DFT results

CoPt2 (Cm) by r²SCAN -> ΔH$_{f}$ -0.05 eV/atom